Simulation summary

[TM] Hg3CdS4 in No. 215, (110) plane strained biaxially by -1.5%: average volume per atom = 25.4 Å3/atom
[PET-OMat-S (machine-learned potential)] NiCr3 in No. 223: average volume per atom = 11.3 Å3/atom
[r²SCAN] B2SbAs in Cm, Cm order with 50% unlike pairs: average volume per atom = 15.9 Å3/atom
[MACE-MPA-0 (machine-learned potential)] IrTa2Ge2 in No. 127: average volume per atom = 16.2 Å3/atom